compound, symmetry, method, result
Cs3SbCl2F6, "C2/m, No. 12", r²SCAN, energy separation between the two highest valence bands 0.00 eV
HfIrGa2, "Cmcm, No. 63", r²SCAN, 5d orbital population per Hf atom (occupied states) 2.9; barycentre of the filled part of the Hf 5d band referenced to the Fermi energy -2.68 eV; 5d orbital population per Ir atom (occupied states) 8.0; barycentre of the filled part of the Ir 5d band referenced to the Fermi energy -3.02 eV; 4s orbital population per Ga atom (occupied states) 1.0; barycentre of the filled part of the Ga 4s band referenced to the Fermi energy -7.40 eV